First-principles data

Within r2SCAN meta-GGA, κ-Hf<sub>9</sub>Re<sub>4</sub>B is found to have a calculated density of 14.98 g/cm³, an energy relative to the most stable decomposition products of -24 meV per atom, a cohesive energy of 7.06 eV atom⁻¹ and a total DOS at the Fermi energy of 0.55 per eV per atom.
Li<sub>3</sub>MgTaO<sub>5</sub> (space group P-1, No. 2) was studied in DFT (PBE), where its calculated density equals 5.25 g/cm³, its energy relative to the most stable decomposition products equals 19 meV per atom and its cohesive energy equals 5.53 eV atom⁻¹.
Li<sub>3</sub>TcO<sub>4</sub> (space group Cmmm, No. 65) was studied in r2SCAN meta-GGA, where its calculated density equals 4.35 g/cm³ and its cohesive energy equals 4.76 eV atom⁻¹.
Within r2SCAN meta-GGA, Ac<sub>4</sub>BiO<sub>4</sub>Br (space group C2/m, No. 12) is found to have a calculated density of 8.40 g/cm³, an energy relative to the most stable decomposition products of 24 meV per atom and a cohesive energy of 6.02 eV atom⁻¹.
Within r2SCAN+U, MnFe<sub>2</sub>TcO<sub>6</sub> (space group Pc, No. 7) is found to have a calculated density of 5.53 g/cm³ and an energy relative to the most stable decomposition products of 63 meV per atom.
Within r2SCAN meta-GGA, Cu<sub>3</sub>Ir<sub>4</sub>O<sub>12</sub> (space group Im-3, No. 204) is found to have a calculated density of 9.55 g/cm³, an energy relative to the most stable decomposition products of 68 meV per atom, a cohesive energy of 4.70 eV atom⁻¹ and a total DOS at the Fermi energy of 0.69 per eV per atom.
Mn<sub>2</sub>ZnSb<sub>2</sub> (space group P4<sub>2</sub>/nmc, No. 137) was studied in r2SCAN+rVV10, where its calculated density equals 5.72 g/cm³, its energy relative to the most stable decomposition products equals 109 meV per atom and its cohesive energy equals 2.92 eV atom⁻¹.
Within r2SCAN meta-GGA, La3Ni5Zn4 (space group Cm) is found to have a calculated density of 8.04 g/cm³, a cohesive energy of 3.71 eV atom⁻¹ and a total DOS at the Fermi energy of 0.59 per eV per atom.
Within r2SCAN meta-GGA, BaMg<sub>2</sub>F<sub>6</sub> (space group P4/mmm, No. 123) is found to have a calculated density of 3.84 g/cm³, an energy relative to the most stable decomposition products of 44 meV per atom and a cohesive energy of 5.11 eV atom⁻¹.
Cr<sub>2</sub>SeCl<sub>8</sub> (space group C2/m, No. 12) was studied in r2SCAN+rVV10, where its calculated density equals 2.94 g/cm³, its energy relative to the most stable decomposition products equals 69 meV per atom and its cohesive energy equals 3.09 eV atom⁻¹.
Co<sub>7</sub>NiCu<sub>2</sub> (space group R-3m, No. 166) was studied in r2SCAN meta-GGA, where its calculated density equals 9.12 g/cm³, its energy relative to the most stable decomposition products equals 44 meV per atom, its cohesive energy equals 4.52 eV atom⁻¹ and its total DOS at the Fermi energy equals 0.62 per eV per atom.
MnCoRhGa (space group F-43m, No. 216) was studied in r2SCAN meta-GGA, where its calculated density equals 9.25 g/cm³, its cohesive energy equals 4.50 eV atom⁻¹ and its total DOS at the Fermi energy equals 0.27 per eV per atom.
BaCaFe<sub>4</sub>O<sub>7</sub> (space group Cc, No. 9) was studied in r2SCAN+U, where its calculated density equals 4.68 g/cm³ and its energy relative to the most stable decomposition products equals 13 meV per atom.
Within r2SCAN meta-GGA, SrCaRu4As4 (space group C2/m) is found to have a calculated density of 7.31 g/cm³, an energy relative to the most stable decomposition products of 11 meV per atom, a cohesive energy of 4.80 eV atom⁻¹ and a total DOS at the Fermi energy of 0.29 per eV per atom.
Pb<sub>2</sub>Fe(CN)<sub>6</sub> (space group P-3, No. 147) was studied in r2SCAN+rVV10, where its calculated density equals 4.49 g/cm³, its energy relative to the most stable decomposition products equals 206 meV per atom and its cohesive energy equals 5.58 eV atom⁻¹.
Within DFT (PBE), Ni<sub>4</sub>Ga<sub>3</sub>Ge (space group R3, No. 146) is found to have a calculated density of 8.39 g/cm³, a cohesive energy of 4.20 eV atom⁻¹ and a total DOS at the Fermi energy of 0.26 per eV per atom.
KCu<sub>3</sub>S<sub>2</sub> (space group P-3m1, No. 164) was studied in DFT (PBE), where its calculated density equals 3.30 g/cm³, its energy relative to the most stable decomposition products equals -49 meV per atom and its cohesive energy equals 3.45 eV atom⁻¹. Experiment gives KCu3S2 (CsAg3S2 type, C2/m) a density of 4.46 g/cm³ (X-ray density, X-ray diffraction).
Within r2SCAN meta-GGA, Mn<sub>2</sub>BeB<sub>2</sub> (space group Immm, No. 71) is found to have a calculated density of 5.82 g/cm³, an energy relative to the most stable decomposition products of 8 meV per atom, a cohesive energy of 4.92 eV atom⁻¹ and a total DOS at the Fermi energy of 0.24 per eV per atom.
Within r2SCAN meta-GGA, NaSbSe<sub>2</sub> (space group R-3m, No. 166) is found to have a calculated density of 4.86 g/cm³, an energy relative to the most stable decomposition products of 33 meV per atom and a cohesive energy of 2.89 eV atom⁻¹. Measurements on NaSbSe2 (β, NaCl type, high-temperature modification, Fm-3m) find a density of 4.73 g/cm³ (X-ray density).
RbBiS<sub>2</sub> (space group R-3m, No. 166) was studied in DFT (PBE), where its calculated density equals 5.05 g/cm³, its energy relative to the most stable decomposition products equals -59 meV per atom and its cohesive energy equals 3.14 eV atom⁻¹.
Within r2SCAN meta-GGA, Ba<sub>2</sub>Nb<sub>5</sub>O<sub>8</sub> (space group P4/mmm, No. 123) is found to have a calculated density of 6.82 g/cm³, an energy relative to the most stable decomposition products of 95 meV per atom, a cohesive energy of 6.53 eV atom⁻¹ and a total DOS at the Fermi energy of 0.27 per eV per atom.
Within r2SCAN+U+rVV10, WOCl<sub>2</sub> (space group P4<sub>2</sub>/mcm, No. 132) is found to have a calculated density of 5.52 g/cm³ and an energy relative to the most stable decomposition products of 79 meV per atom. Measurements on WOCl2 (monoclinic) find a density of 5.92 g/cm³.
Within r2SCAN+rVV10, ZnGe<sub>5</sub>As<sub>2</sub> (space group P2, No. 3) is found to have a calculated density of 5.34 g/cm³, an energy relative to the most stable decomposition products of 16 meV per atom and a cohesive energy of 3.61 eV atom⁻¹.
Ta<sub>3</sub>Nb<sub>2</sub>S<sub>2</sub> (space group I4/mmm, No. 139) was studied in r2SCAN meta-GGA, where its calculated density equals 10.82 g/cm³, its cohesive energy equals 6.76 eV atom⁻¹ and its total DOS at the Fermi energy equals 0.442 per eV per atom.